Calculated properties

Formula	System	Theory	Remark	GSFE (enthalpy) w.r.t. AbA BcB stacking [meV per unit cell]
a bilayer of WSSe (Se-W-S from the bottom) on WSSe (S-W-Se from the bottom) midway between AbA BcB and AbA CaC stacking	under a vertical pressure of 8 GPa, sites lettered from the bottom, anions in capitals	HSE06-D3(BJ) on r2SCAN+rVV10 geometries	not checked against measurements; sensitive to the layer spacing, which this method didn't relax	76.77